Simulation summary

[WC] orthorhombic TiMoGe2Si2 (F222): average DOS within approximately ±0.4 eV of the Fermi level = 0.391 states/eV per atom
[MACE-MPA-0 (machine-learned potential)] trigonal TaNb4CN4 (P3m1): C44 = 96.76 GPa, Hill-averaged Poisson ratio = 0.328, longitudinal wave velocity of the polycrystalline aggregate = 7.631 km s⁻¹, transverse acoustic velocity vT in polycrystalline form = 3.862 km s⁻¹, Debye temperature (elastic) = 578.6 K
[mTASK] rhombohedral Ti-Ru-Bi compound Ti2Ru3Bi2 (R3m): me* = 0.48 m₀
[HSE06] trigonal RaCd2Sb2 (radium cadmium antimonide) (P-3m1), external pressure of 6 GPa: softest optical mode frequency at q = 0 (negative if unstable) = 46.66 cm-1
[LDA] rhombohedral InB4P3As2 (R3m), external pressure of 6 GPa: average DOS within approximately ±0.2 eV of the Fermi level = 0.161 states/eV per atom
[vdW-DF3-opt1] hexagonal KIBr2 (P63/mmc) (remark: without LO-TO splitting): highest phonon wavenumber at q = 0 (without LO–TO splitting) = 209 cm-1
[MACE-MPA-0+D3(BJ) (machine-learned potential)] rhombohedral As2S2Se (R3m): B0 = 36 GPa
[DD-PBE0] hexagonal RbScTe2 (rubidium scandium telluride) (P63/mmc): calculated direct gap Eg,dir = 2.132 eV
[PET-OMat-S (machine-learned potential)] rhombohedral AlSc3GaN5 (aluminum scandium gallium nitride) (R3m): modulus of rigidity (Hill average) = 124.5 GPa, Young's modulus (Voigt–Reuss–Hill average) = 308.7 GPa, C11 = 396.9 GPa, C12 = 114.6 GPa, C13 = 78.76 GPa, C33 = 438.3 GPa
[r2SCAN] monoclinic YCuS2 (yttrium copper sulfide) (P2/m): calculated band gap = 1.39 eV
[PBEsol] cubic Sc-Ti-Fe compound ScTiFe4 (F-43m) (remark: doubtful): C44 = 94.13 GPa, maximum spin magnetic moment on a single atom = 1.676 Bohr magnetons, Hill-averaged Poisson ratio = 0.289, longitudinal wave velocity of the polycrystalline aggregate = 6.228 km s⁻¹, transverse acoustic velocity vT in polycrystalline form = 3.394 km s⁻¹, Debye temperature (elastic) = 481.4 K
[PET-OMat-S (machine-learned potential)] AlB2P3 (P3m1), -1.5% uniaxial strain along [0001]: energy relative to the unstrained structure = 2.775 meV per atom, uniaxial stress (+ tensile, − compressive) = -4.085 GPa
[r2SCAN] monoclinic CaRu2S5O (Cm): calculated band gap = 0.00 eV
[DD-r2SCANH] tetragonal Ag2BaSrSb2 (silver barium strontium antimonide) (P-4m2): calculated direct gap Eg,dir = 1.281 eV
[PBEsol] orthorhombic Co-Ni-Fe compound CoNiFe (Imm2): formation enthalpy = 0.01 eV per atom
[r2SCAN] tetragonal Hf-Cu-Ga compound HfCuGa5 (P4/mmm): crystallographic density Dx = 8.450 g/cc, average nearest-neighbour interatomic distance = 2.598 angstrom, unit-cell edge length a = 4.234 angstrom, average distance from the Cu site to its 8 nearest neighbors = 2.496 angstrom
[mBJ] tetragonal AgMg2AlSe4 (silver magnesium aluminum selenide) (I-42m): calculated direct gap Eg,dir = 3.024 eV
[PBEsol] rutile HfO2 (P42/mnm): C44 = 105.1 GPa, maximum phonon frequency at Γ (simulation cell) = 799.0 cm-1, Hill-averaged Poisson ratio = 0.300; vs observed: HfO2 (phase not stated): Poisson's ratio 0.25 (bulk value)
[HSE06] rhombohedral HgPbF6 (mercury lead fluoride) (R-3): calculated direct gap Eg,dir = 3.063 eV
[r2SCAN] orthorhombic SrCaMg4Si2Sn2 (Amm2), cell parameters taken from SrCaMg4Ga2Sn2: softest optical mode frequency at q = 0 (negative if unstable) = 71.99 cm-1
[PBEsol] trigonal Cd3HgSe2Te2 (P3m1) (remark: without LO-TO splitting): highest phonon wavenumber at q = 0 (without LO–TO splitting) = 184 cm-1
[r2SCAN] tetragonal SrAcGaO4 (strontium actinium gallium oxide) (I4mm), cell parameters taken from SrAcAlO4 (remark: without LO-TO splitting): highest phonon wavenumber at q = 0 (without LO–TO splitting) = 681 cm-1
[r2SCAN+rVV10] tetragonal Ti-Ta-Mg compound TiTaMg2 (P4/mmm): average DOS within approximately ±0.2 eV of the Fermi level = 0.826 states/eV per atom, average Fermi velocity = 3.409 10⁵ m/s, electron spin polarization in an energy window around EF = 6.13 %, maximum spin magnetic moment on a single atom = 1.100 Bohr magnetons
[r2SCAN+SOC] trigonal Mg-Cu-In compound MgCu3In2 (P-3m1): average DOS within approximately ±0.2 eV of the Fermi level = 0.261 states/eV per atom